{"compound": "second transition state in the aqueous cleavage of the B-O bond of BF2-OSi(OH)3 (a cluster model of borosilicate glass) by two HF", "system": "3 further explicit waters, etchant at 1 mol/L, its parts already together, associative path; at this point: 2 H transfers", "method": "ωB97M-V/SMD//B3LYP-D4", "Wiberg bond index (WBI) for the B-O bond to the departing group": 0.65, "partial charge on the central B from IAO population analysis [e]": 1.09, "IAO charge on the leaving O [e]": -0.81}